Relaxed structures from a DFT study of In on Ge's site next to interstitial H in Ge (Fd-3m)

They can include metastable forms and reference structures, such as a clean host or a free molecule. Learned potentials proposed many of the starting structures, and made any amorphous part.

A periodic cell (Ge255HIn), relaxed in HSE06:
257
Lattice="-11.372 11.372 11.372 11.372 -11.372 11.372 11.372 11.372 -11.372" pbc="T T T"
Ge 8.525 8.525 -8.524
Ge 14.212 8.529 -8.531
Ge 11.361 11.34 -8.503
Ge 7.105 7.103 -7.105
Ge 12.791 7.107 -7.106
Ge 9.952 9.927 -7.081
Ge 7.083 12.795 -7.081
Ge 8.528 5.683 -5.684
Ge 14.212 5.686 -5.688
Ge 5.684 8.527 -5.685
Ge 11.369 8.511 -5.668
Ge 8.525 11.369 -5.683
Ge 5.667 14.213 -5.668
Ge 12.793 4.264 -4.264
Ge 9.949 7.095 -4.253
Ge 15.631 7.11 -4.266
Ge 7.105 9.948 -4.261
Ge 12.79 9.948 -4.262
Ge 4.252 12.792 -4.253
Ge 9.946 12.79 -4.261
Ge 7.104 15.633 -4.262
Ge 4.267 18.475 -4.265
Ge 8.529 2.844 -2.843
Ge 14.215 2.844 -2.844
Ge 5.685 5.685 -2.845
Ge 11.372 5.68 -2.837
Ge 8.528 8.527 -2.842
Ge 5.683 11.371 -2.842
Ge 11.37 11.371 -2.842
Ge 2.836 14.216 -2.837
Ge 8.527 14.214 -2.842
Ge 12.795 1.428 -1.415
Ge 18.484 1.423 -1.42
Ge 4.271 4.245 -1.432
Ge 9.95 4.262 -1.419
Ge 15.636 4.266 -1.424
Ge 7.107 7.106 -1.421
Ge 12.793 7.106 -1.42
Ge 9.949 9.949 -1.421
Ge 4.263 9.95 -1.421
Ge 1.419 12.793 -1.419
Ge 7.106 12.793 -1.421
Ge 4.263 15.636 -1.42
Ge 1.422 18.479 -1.424
Ge 8.529 -0.001 0.001
Ge 14.215 0.001 0.002
Ge 5.696 2.842 0.001
Ge 11.372 2.845 0
Ge 17.055 2.841 -0.002
Ge 2.885 5.728 -0.031
Ge 8.53 5.687 0
Ge 14.215 5.685 -0.001
Ge -0.002 8.539 0.001
Ge 5.701 8.544 -0.001
Ge 11.372 8.528 0
Ge 2.844 11.373 0
Ge 8.532 11.375 -0.001
Ge 0.001 14.215 0
Ge 5.685 14.215 0
Ge 2.841 17.058 -0.001
H 0.659 3.502 1.038
Ge 12.793 -1.421 1.421
Ge 4.272 1.42 1.416
Ge 9.95 1.425 1.417
Ge 15.636 1.42 1.424
Ge 7.112 4.266 1.424
Ge 12.795 4.26 1.418
Ge 18.477 4.261 1.419
Ge 4.288 7.131 1.423
Ge 9.951 7.107 1.422
Ge 1.423 9.955 1.424
Ge 7.115 9.959 1.423
Ge -1.418 12.793 1.417
Ge 4.264 12.794 1.422
Ge 1.416 15.638 1.418
Ge -1.423 18.48 1.424
Ge 1.417 21.321 1.419
Ge 21.209 1.308 1.516
Ge 1.658 4.502 1.69
Ge 8.529 -2.841 2.841
Ge 5.687 -0.001 2.845
Ge 11.373 0.009 2.835
Ge 17.054 -0.004 2.848
Ge 8.53 2.842 2.845
Ge 14.215 2.842 2.844
Ge 5.695 5.69 2.848
Ge 11.371 5.676 2.833
Ge 17.058 5.683 2.841
Ge -2.845 8.531 2.845
Ge 2.846 8.538 2.848
Ge 8.531 8.532 2.843
Ge 14.214 8.525 2.839
Ge -0.001 11.374 2.845
Ge 5.688 11.375 2.843
Ge -2.835 14.216 2.835
Ge 2.832 14.214 2.833
Ge -0.001 17.059 2.844
Ge 5.682 17.058 2.839
Ge 2.93 2.831 2.933
Ge 19.869 2.832 2.869
Ge -0.013 5.773 2.933
Ge 9.949 -1.407 4.249
Ge 12.794 7.09 4.247
Ge -4.251 12.793 4.249
Ge 4.246 15.638 4.247
Ge 12.791 -4.264 4.262
Ge 4.261 -1.422 4.264
Ge 15.631 -1.423 4.267
Ge 1.412 1.419 4.272
Ge 7.111 1.421 4.267
Ge 12.793 1.422 4.264
Ge -1.424 4.255 4.272
Ge 4.323 4.273 4.326
Ge 9.951 4.264 4.265
Ge 15.636 4.263 4.266
Ge -4.265 7.105 4.264
Ge 7.113 7.113 4.268
Ge 1.429 7.166 4.326
Ge -1.422 9.954 4.267
Ge 4.269 9.956 4.268
Ge 9.951 9.951 4.265
Ge 1.42 12.795 4.265
Ge 7.107 12.794 4.265
Ge -1.421 15.636 4.264
Ge 5.684 -2.842 5.685
Ge 11.37 -2.822 5.662
Ge 2.841 -0.002 5.688
Ge 8.531 0.001 5.686
Ge 14.212 0 5.688
Ge 0.001 2.844 5.697
Ge 5.722 2.838 5.725
Ge 11.372 2.843 5.686
Ge -2.845 5.684 5.688
Ge 2.85 5.693 5.703
Ge 8.531 5.684 5.689
Ge 14.215 5.683 5.684
Ge -5.686 8.527 5.685
Ge 5.688 8.532 5.69
Ge 11.37 8.5 5.658
Ge -0.006 8.565 5.725
Ge -2.843 11.374 5.686
Ge 2.841 11.374 5.689
Ge 8.532 11.375 5.69
Ge -0.001 14.216 5.686
Ge 5.657 14.213 5.658
Ge 15.633 -4.267 7.106
Ge 9.946 -4.231 7.071
Ge 7.104 -1.417 7.105
Ge 12.79 -1.421 7.105
Ge 4.263 1.42 7.112
Ge 9.952 1.422 7.109
Ge 1.424 4.267 7.115
Ge 7.129 4.266 7.131
Ge 12.793 4.264 7.108
Ge -1.423 7.107 7.112
Ge 4.27 7.114 7.119
Ge 9.95 7.106 7.106
Ge -4.261 9.948 7.105
Ge 12.795 9.906 7.064
Ge 1.423 9.972 7.131
Ge 7.11 9.953 7.111
Ge -1.422 12.795 7.108
Ge 4.263 12.794 7.106
Ge -4.265 15.633 7.105
Ge 7.063 15.639 7.064
Ge 5.681 -5.682 8.526
Ge 11.358 -5.648 8.478
Ge 2.84 -2.842 8.53
Ge 8.524 -2.839 8.524
Ge 14.213 -2.844 8.527
Ge 5.684 0 8.531
Ge 11.372 0 8.529
Ge 2.843 2.842 8.533
Ge 8.542 2.841 8.543
Ge -5.685 5.683 8.53
Ge -0.001 5.687 8.533
Ge 5.69 5.686 8.536
Ge 11.372 5.686 8.528
Ge -8.525 8.525 8.526
Ge -2.843 8.527 8.531
Ge 2.842 8.534 8.536
Ge 8.532 8.531 8.531
Ge 11.397 11.322 8.479
Ge -5.682 11.368 8.525
Ge -0.002 11.385 8.543
Ge 5.688 11.375 8.531
Ge 8.479 14.24 8.479
Ge 9.834 -6.977 9.832
Ge -9.821 12.677 9.832
Ge 12.774 -4.257 9.94
Ge 9.946 -1.418 9.947
Ge -4.262 12.789 9.947
Ge 7.079 -4.233 9.951
Ge 4.25 -1.409 9.951
Ge 1.416 1.424 9.951
Ge 7.107 1.422 9.952
Ge -1.42 4.26 9.951
Ge 4.264 4.263 9.953
Ge 9.956 4.267 9.957
Ge -4.253 7.094 9.951
Ge 1.42 7.108 9.953
Ge 7.108 7.108 9.953
Ge -7.077 9.922 9.951
Ge -1.422 9.95 9.952
Ge 4.264 9.952 9.953
Ge 9.952 9.955 9.952
In 11.095 -8.805 11.058
Ge 8.488 -5.649 11.367
Ge 5.665 -2.824 11.372
Ge 2.835 0.007 11.374
Ge 8.528 0 11.373
Ge -0.005 2.839 11.373
Ge 5.686 2.842 11.374
Ge -2.836 5.678 11.374
Ge 2.829 5.673 11.372
Ge 8.529 5.687 11.374
Ge -5.667 8.508 11.372
Ge -0.001 8.529 11.374
Ge 5.655 8.498 11.371
Ge 11.369 8.526 11.37
Ge -8.493 11.332 11.367
Ge 8.471 11.314 11.393
Ge 4.264 -4.265 12.792
Ge 9.948 -4.256 12.788
Ge 1.42 -1.422 12.793
Ge 7.105 -1.421 12.792
Ge -1.423 1.421 12.795
Ge 4.263 1.422 12.794
Ge -4.266 4.263 12.793
Ge 1.413 4.257 12.795
Ge 7.108 4.264 12.793
Ge -7.109 7.107 12.792
Ge -1.422 7.107 12.794
Ge 4.244 7.087 12.795
Ge -4.264 9.949 12.792
Ge 7.059 9.902 12.797
Ge -0.001 -0.001 14.215
Ge 5.687 0 14.213
Ge -2.845 2.843 14.215
Ge 2.842 2.842 14.215
Ge -0.002 5.685 14.215
Ge 5.684 5.684 14.214
Ge 2.84 8.527 14.214
Ge 4.267 -1.426 15.63
Ge 1.422 1.419 15.635
Ge -1.425 4.266 15.635
Ge 4.265 4.263 15.634
Ge -4.269 7.11 15.63
Ge 5.707 2.842 17.034
Ge 2.846 -0.007 17.05
Ge -0.003 2.84 17.053
Ge -2.85 5.69 17.05
Ge 2.84 5.684 17.056
Ge 4.298 1.417 18.443
Ge -1.419 1.425 18.486
Ge 1.417 4.261 18.474
Ge 2.881 2.83 19.85

A periodic cell (Ge255HIn), relaxed in r2SCAN:
257
Lattice="-11.3521 11.3521 11.3521 11.3521 -11.3521 11.3521 11.3521 11.3521 -11.3521" pbc="T T T"
Ge 8.51 8.51 -8.509
Ge 14.187 8.515 -8.516
Ge 11.341 11.319 -8.487
Ge 7.093 7.09 -7.092
Ge 12.769 7.095 -7.094
Ge 9.934 9.908 -7.067
Ge 7.069 12.773 -7.067
Ge 8.514 5.673 -5.674
Ge 14.187 5.676 -5.678
Ge 5.674 8.513 -5.675
Ge 11.35 8.495 -5.658
Ge 8.51 11.349 -5.673
Ge 5.656 14.188 -5.658
Ge 12.77 4.257 -4.257
Ge 15.604 7.098 -4.258
Ge 7.092 9.931 -4.254
Ge 12.768 9.931 -4.255
Ge 9.929 12.768 -4.254
Ge 7.092 15.606 -4.255
Ge 4.259 18.443 -4.258
Ge 9.932 7.082 -4.245
Ge 4.244 12.77 -4.245
Ge 8.514 2.839 -2.838
Ge 14.19 2.839 -2.839
Ge 5.675 5.675 -2.84
Ge 11.352 5.67 -2.831
Ge 8.513 8.512 -2.837
Ge 5.673 11.352 -2.837
Ge 2.831 14.191 -2.831
Ge 12.773 1.425 -1.413
Ge 18.451 1.421 -1.417
Ge 4.264 4.239 -1.428
Ge 9.933 4.254 -1.416
Ge 15.609 4.258 -1.421
Ge 7.095 7.094 -1.419
Ge 12.77 7.094 -1.418
Ge 4.256 9.934 -1.419
Ge 9.932 9.932 -1.418
Ge 1.416 12.771 -1.416
Ge 7.094 12.771 -1.418
Ge 4.256 15.609 -1.418
Ge 1.42 18.447 -1.421
Ge 8.514 -0.001 0.001
Ge 14.19 0.001 0.002
Ge 5.686 2.837 0.001
Ge 11.352 2.839 0
Ge 17.025 2.836 -0.002
Ge 2.886 5.724 -0.028
Ge 8.515 5.677 0
Ge 14.19 5.675 -0.001
Ge -0.001 8.525 0.001
Ge 5.695 8.533 -0.002
Ge 11.352 8.514 0
Ge 2.839 11.354 0
Ge 8.518 11.357 -0.001
Ge 0.001 14.19 0
Ge 5.675 14.191 0
Ge 2.837 17.029 -0.001
H 0.685 3.523 0.984
Ge 12.771 -1.418 1.419
Ge 4.265 1.417 1.412
Ge 9.932 1.423 1.415
Ge 15.609 1.418 1.422
Ge 7.1 4.259 1.422
Ge 12.772 4.252 1.415
Ge 18.445 4.253 1.416
Ge 4.285 7.124 1.42
Ge 9.934 7.095 1.419
Ge 1.421 9.938 1.422
Ge 7.105 9.944 1.421
Ge -1.416 12.771 1.415
Ge 4.257 12.772 1.419
Ge 1.414 15.611 1.415
Ge -1.421 18.448 1.422
Ge 1.415 21.284 1.416
Ge 21.17 1.305 1.519
Ge 1.662 4.501 1.689
Ge 8.514 -2.836 2.836
Ge 5.677 -0.001 2.84
Ge 11.353 0.009 2.83
Ge 17.023 -0.004 2.843
Ge 8.516 2.838 2.84
Ge 14.191 2.838 2.839
Ge 5.685 5.68 2.843
Ge 11.351 5.666 2.828
Ge 17.028 5.674 2.836
Ge -2.84 8.516 2.84
Ge 2.842 8.524 2.843
Ge 8.517 8.517 2.838
Ge 14.19 8.511 2.835
Ge -0.001 11.354 2.84
Ge 5.679 11.355 2.838
Ge -2.83 14.191 2.83
Ge 2.827 14.19 2.828
Ge -0.001 17.029 2.839
Ge 5.672 17.028 2.835
Ge 2.923 2.825 2.926
Ge 19.832 2.827 2.866
Ge -0.014 5.761 2.926
Ge 9.932 -1.405 4.242
Ge 12.772 7.077 4.24
Ge -4.243 12.771 4.242
Ge 4.239 15.611 4.24
Ge 12.769 -4.256 4.255
Ge 4.254 -1.419 4.256
Ge 15.604 -1.421 4.26
Ge 1.408 1.417 4.265
Ge 7.098 1.419 4.259
Ge 12.771 1.42 4.257
Ge -1.422 4.247 4.265
Ge 4.314 4.265 4.317
Ge 9.934 4.256 4.257
Ge 15.608 4.256 4.258
Ge -4.258 7.093 4.256
Ge 7.101 7.1 4.261
Ge 1.426 7.153 4.316
Ge -1.42 9.937 4.259
Ge 4.262 9.939 4.261
Ge 9.933 9.933 4.257
Ge 1.418 12.773 4.257
Ge 7.095 12.772 4.257
Ge -1.419 15.609 4.257
Ge 11.35 8.485 5.648
Ge 5.647 14.189 5.648
Ge 5.674 -2.837 5.675
Ge 11.35 -2.817 5.652
Ge 2.836 -0.002 5.678
Ge 8.516 0.001 5.675
Ge 14.187 0 5.678
Ge 0.001 2.839 5.688
Ge 5.711 2.833 5.714
Ge 11.353 2.838 5.677
Ge -2.84 5.675 5.678
Ge 2.845 5.683 5.692
Ge 8.516 5.675 5.679
Ge 14.19 5.674 5.674
Ge -5.676 8.512 5.675
Ge -0.005 8.55 5.714
Ge 5.678 8.517 5.68
Ge -2.838 11.354 5.675
Ge 2.836 11.355 5.679
Ge 8.517 11.355 5.68
Ge -0.001 14.191 5.677
Ge 15.606 -4.259 7.094
Ge 9.929 -4.223 7.06
Ge 7.092 -1.415 7.093
Ge 12.768 -1.418 7.093
Ge 4.256 1.418 7.099
Ge 9.934 1.42 7.096
Ge 1.421 4.26 7.102
Ge 7.116 4.259 7.118
Ge 12.77 4.257 7.096
Ge -1.421 7.095 7.099
Ge 4.263 7.101 7.106
Ge 9.933 7.094 7.094
Ge -4.253 9.93 7.093
Ge 7.097 9.936 7.098
Ge 12.773 9.888 7.051
Ge 1.42 9.955 7.118
Ge -1.419 12.773 7.096
Ge 4.255 12.772 7.094
Ge -4.257 15.606 7.093
Ge 7.05 15.612 7.051
Ge 5.671 -5.672 8.511
Ge 11.339 -5.638 8.465
Ge 2.835 -2.836 8.515
Ge 8.51 -2.834 8.51
Ge 14.189 -2.838 8.512
Ge -0.001 -0.001 8.515
Ge 5.674 0.001 8.516
Ge 11.352 0 8.514
Ge -2.84 2.837 8.515
Ge 2.839 2.837 8.518
Ge 8.527 2.837 8.528
Ge -5.675 5.674 8.515
Ge -0.001 5.677 8.518
Ge 5.68 5.676 8.52
Ge 11.352 5.677 8.514
Ge -8.51 8.51 8.511
Ge -2.838 8.512 8.516
Ge 2.837 8.519 8.52
Ge 8.517 8.516 8.516
Ge -5.672 11.348 8.51
Ge 11.377 11.302 8.464
Ge -0.002 11.365 8.528
Ge 5.678 11.355 8.516
Ge 8.463 14.216 8.464
Ge 9.817 -6.966 9.815
Ge -9.805 12.656 9.815
Ge 7.066 -4.225 9.934
Ge 12.753 -4.249 9.924
Ge 4.243 -1.406 9.934
Ge 9.929 -1.416 9.929
Ge 1.414 1.421 9.934
Ge 7.095 1.42 9.935
Ge -1.417 4.253 9.934
Ge 4.257 4.256 9.936
Ge 9.939 4.259 9.939
Ge -4.245 7.081 9.934
Ge 1.418 7.095 9.936
Ge 7.096 7.095 9.936
Ge -7.064 9.904 9.934
Ge -1.419 9.933 9.935
Ge 4.257 9.934 9.936
Ge 9.935 9.937 9.935
Ge -4.254 12.767 9.929
In 11.07 -8.795 11.042
Ge 8.473 -5.64 11.346
Ge 11.349 8.511 11.35
Ge -8.478 11.312 11.346
Ge 5.655 -2.818 11.352
Ge 2.83 0.007 11.354
Ge 8.513 0 11.353
Ge -0.004 2.835 11.353
Ge 5.676 2.838 11.354
Ge -2.831 5.668 11.354
Ge 2.825 5.663 11.353
Ge 8.514 5.677 11.354
Ge -5.657 8.493 11.352
Ge -0.001 8.514 11.354
Ge 5.645 8.483 11.352
Ge 8.457 11.295 11.374
Ge 4.256 -4.257 12.769
Ge 9.931 -4.249 12.764
Ge 1.418 -1.419 12.771
Ge 7.093 -1.418 12.77
Ge -1.419 1.419 12.773
Ge 4.256 1.419 12.771
Ge 1.411 4.25 12.773
Ge -4.258 4.256 12.771
Ge 7.095 4.257 12.771
Ge -7.096 7.095 12.769
Ge -1.419 7.095 12.771
Ge 4.237 7.075 12.772
Ge -4.256 9.931 12.77
Ge 7.047 9.885 12.775
Ge 0 -0.001 14.19
Ge 5.678 0 14.188
Ge -2.84 2.838 14.19
Ge 2.837 2.837 14.191
Ge -0.002 5.676 14.191
Ge 5.674 5.674 14.19
Ge 2.835 8.512 14.19
Ge 4.259 -1.423 15.603
Ge 1.42 1.416 15.608
Ge -1.422 4.259 15.608
Ge 4.257 4.256 15.607
Ge -4.261 7.098 15.603
Ge 2.841 -0.006 17.021
Ge -0.003 2.835 17.024
Ge 5.697 2.837 17.005
Ge -2.845 5.68 17.021
Ge 2.835 5.674 17.027
Ge 4.29 1.416 18.412
Ge 1.415 4.254 18.443
Ge -1.416 1.422 18.453
Ge 2.876 2.825 19.817
